DFT results

In-Ga-Zn oxide (amorphous, 1:3:6 metal atomic ratio), Ga atom (neighbours O at 1.82, 1.83, 1.91 and 2.21 Å; nearest metal Zn at 3.02 Å; 1.85 Å from the defect) at an O vacancy (charge +1; the missing O was bonded to 1 Ga and 2 Zn; nearest metals Zn at 1.8 Å, Ga at 1.8 Å, Ga at 2.8 Å, Zn at 2.9 Å and Zn at 3.4 Å) by HSE06 on r²SCAN geometries (remark: a learned potential made the glass; it may ionize in a larger cell; this form is never the stable one in HSE06) => local s spin magnetization inside the PAW sphere 0.046 electrons, atomic p spin population (PAW sphere) 0.054 electrons, d component of the site-projected spin magnetisation (PAW sphere) 0.009 electrons
gas-phase reaction Pd(iPrCp)2 → Pd(iPrCp) + iPrCp by ωB97M(2)//PBE0-D3(BJ) (remark: not checked against measurements; a ground state's spin is unsure) => BDE at 298 K 271.4 kJ mol⁻¹
In-Ga-Zn oxide (amorphous, 1:1:4 metal atomic ratio), O atom (neighbours Ga at 1.85 Å (which has 3 O), Ga at 1.85 Å (4 O), Zn at 1.99 Å (4 O); 3.13 Å from the defect) at an O vacancy (charge +1; the missing O was bonded to 1 Ga and 2 Zn; nearest metals Ga at 1.8 Å, Zn at 2.0 Å, Zn at 2.3 Å, Zn at 3.1 Å and Zn at 3.1 Å) by HSE06 on r²SCAN geometries (remark: not checked against measurements; a learned potential made the glass; this form is never the stable one in HSE06) => oxygen-17 isotropic hyperfine coupling (HFC) -43.9 MHz, principal value of A(¹⁷O) with the smallest magnitude -33.3 MHz, ¹⁷O HFC tensor principal value of intermediate magnitude -33.6 MHz, ¹⁷O hyperfine tensor eigenvalue of greatest magnitude -64.8 MHz
cubic InAs [F-43m], B substituting for In at the (111) coherent twin boundary, rotational twin, charge state 0 by PBEsol on r²SCAN geometries (remark: not checked against measurements) => E_seg at the site nearest the fault plane, negative for binding 0.042 eV, segregation energy at the lowest-energy site near the fault (negative = bound) -0.023 eV
gas-phase reaction Ti(CH3CH(CH3)O)4 → TiH(CH3CH(CH3)O)3 + CH3C(CH3)O by PBE0-D3(BJ) (remark: the same calculation in ωB97M-V missed its lab check on main-group barriers; the saddle lies below the separated products) => ΔH‡_298 (single step) 195.9 kJ mol⁻¹, activation entropy ΔS‡ at 298 K, 1 bar, one step 2 J/(mol K)
In-Ga-Zn oxide (amorphous, 1:2:1 metal atomic ratio), O atom (neighbours Ga at 1.91 Å (which has 3 O), Zn at 1.94 Å (4 O), Zn at 1.99 Å (4 O), In at 2.31 Å (6 O); 2.91 Å from the defect) at an O vacancy (charge +1; the missing O was bonded to 2 In and 1 Ga; nearest metals Ga at 1.9 Å, In at 2.2 Å, In at 2.3 Å, Zn at 2.9 Å and In at 3.7 Å) by HSE06 on r²SCAN geometries (remark: not checked against measurements; a learned potential made the glass; this form is never the stable one in HSE06) => oxygen-17 isotropic hyperfine coupling (HFC) -51.1 MHz, principal value of A(¹⁷O) with the smallest magnitude -40.7 MHz, ¹⁷O HFC tensor principal value of intermediate magnitude -41.0 MHz, ¹⁷O hyperfine tensor eigenvalue of greatest magnitude -71.5 MHz
bare Mo(110), surface Mo atom (bonded to H and 10 Mo; level with the adsorbate-free surface's top heavy atom; one of 2 alike) beside the adsorbed product of the step SiH4 → SiH3* + H*, coverage 0.89 per nm² by PBEsol ΔSCF on r²SCAN+rVV10 geometries (remark: its lab check passed, but had no case like this; the product may have lower forms) => binding energy E_b of the molybdenum 3d5/2 level with respect to the Fermi energy after calibration to one experimental line 227.71 eV, Mo 3d5/2 BE shift from the substrate signal -0.19 eV
amorphous InGaZnO4, O atom (bonded to 2 In, 1 Ga and 1 Zn; 3.78 Å from the defect) at interstitial H (charge +1; as a hydroxyl; nearest metals Zn at 2.2 Å, Ga at 2.4 Å, In at 2.7 Å, Ga at 2.8 Å and In at 2.9 Å) by r²SCAN (remark: not checked against measurements; a learned potential made the glass; without the cell's charged background, about 0.2 eV higher per unit of positive charge; with the core hole its sign may differ) => initial-state oxygen 1s core-electron binding energy minus its mean value in the film without defects 0.15 eV, initial-state O 1s core-level shift (CLS) from the same atom's binding energy in the pristine structure 0.08 eV
cubic BAs [F-43m], hydrogen interstitial defect, q = -1, without phonon-carrier scattering by r²SCAN + T-matrix and Boltzmann transport (remark: this method missed its lab check on dopants that give free carriers) => κ_ph (T = 300 K, n_def = 1 × 10¹⁷ cm⁻³) 1430 W m-1 K-1, lattice component of the thermal conductivity at room temperature with 1 × 10¹⁸ defects per cm³ 1290 W m-1 K-1, 300 K lattice thermal conductivity at a defect density of 1E19 cm-3 685 W m-1 K-1, phonon thermal conductivity at room temperature and a defect density of 1 × 10²⁰ cm⁻³ 197 W m-1 K-1, k_L (300 K, defect conc. 1e21 cm⁻³) 71.3 W m-1 K-1
alpha-quartz SiO2, carbon atom occupying an oxygen lattice site paired with a magnesium atom occupying a silicon lattice site, charge 0, spin 1, about C1 symmetry, nucleus: Si with 4 O at 1.59 to 1.69 Å, 2.75 Å from the atom with the most spin by DD-PBE0 on HSE06 geometries (remark: the ground state is unsure) => net unpaired spin inside the atomic Voronoi polyhedron 0.017 electrons
wurtzite GaN [P63mc], W on Ga's site, net spin 0 μB at charge +3 and 1 μB at charge +2 by DD-r²SCAN => transition level ε(+3/+2) measured from the VBM 1.64 eV, transition level ε(+3/+2) measured down from the CBM 2.05 eV
amorphous In-Ga-Zn oxide (In:Ga:Zn = 1:1:2), O atom (of those within 4 Å) whose 1s level changes most at an O vacancy (charge 0) by r²SCAN with half a core hole (remark: such values missed their lab check; a learned potential made the glass; some sites may ionize in a larger cell; some sites aren't minima in HSE06; some sites include a lasting rearrangement of the glass) => highest O K-edge XAS centroid among 16 sites (528–548 eV window, 1 eV broadening, aligned to the experimental peak of ZnO) 539.11 eV, site-to-site variation (1σ) in the O K-edge XAS centroid energy across 16 sites 0.28 eV, O K-edge onset shift relative to the same atom without the defect, averaged over 16 sites -0.14 eV, O K-edge absorption onset shift relative to the same atom without the defect, minimum over 16 sites -0.91 eV, shift in the O K-edge onset energy relative to the same atom in the defect-free structure, highest value among 16 sites 0.67 eV, SD (1σ) of the shift in O K-edge XANES onset energy over 16 sites 0.47 eV
hexagonal Os [P6_3/mmc], suspended 1.23 nm diameter [2-1-10]-oriented nanowire, 23 atoms per period by r²SCAN (remark: magnetic here, unlike the bulk, perhaps spuriously) => average relaxation-induced bond strain with respect to the ideal as-cut geometry -1.4 %, largest center-to-center distance between atoms across the nanowire 10.9 Å
ZrO2 (polar orthorhombic Pca2₁) doped with Sc on 6.25% of the cation sublattice and charge-balanced by vacancies on 1.56% of O sites, fully relaxed, single Zr30Sc2O63 SQS by HSE (remark: not checked against measurements) => a-axis lattice constant 5.258 Å, unit-cell edge b 5.057 Å, c lattice parameter 5.093 Å
intralayer Te interstitial in free-standing monolayer 2H-MoTe2 by r²SCAN+rVV10 (remark: the same atoms are lower as another defect; not checked against measurements) => binding energy of the free neutral atom to the sheet (positive if bound) -0.93 eV
gas-phase dissociative ionization e⁻ + Sc(vinyl)Cl2 → ScCl2⁺ + C2H3 + 2 e⁻ by ωB97M-V//ωB97X-D3(BJ) (remark: not checked against measurements) => thermodynamic threshold energy at 0 K 10.68 eV